DFT results

We ran r²SCAN+rVV10 with HSE06 band edges on tetragonal TiSb2 (110) on a monoclinic ZrO2 (110) substrate (remark: this method failed a lab check: a barrier's change between two metals on one substrate) and found that its n-SBH is 1.15 eV and its p-SBH is 4.05 eV. When a film of cubic LaPt2 (111) on fluorite CaF2 (111), coincidence cell 3 is calculated with r²SCAN+rVV10, the shortest interatomic distance across the interface is 2.51 Å and the interface dipole potential step ΔV is 0.922 eV.